First-principles data

At the r²SCAN level, MgGe in Cmcm, no. 63 shows an rms electron velocity at the Fermi level of 8.72 10⁵ m/s, a ħω_p,a of 2.34 eV, an ωp,b of 2.18 eV and an ωp,c of 5.82 eV.